Simulation summary

compound & symmetry & system & functional & strain normal to the (001) plane [%] \\
\hline
LaRhGe$_3$ & I4mm & +1% biaxial strain in the (001) plane & r²SCAN & -0.874 \\